When Pt at the Σ5 (310)[001] symmetric tilt grain boundary in fcc Cu (one solute atom per 0.81 nm²) is calculated with r2SCAN (remark: not checked against measurements), the solute segregation energy at the as-cleaved fracture surface, no redistribution to more stable sites, relative to a substitutional site in bulk Cu (negative means attraction to the surface) is 0.12 eV.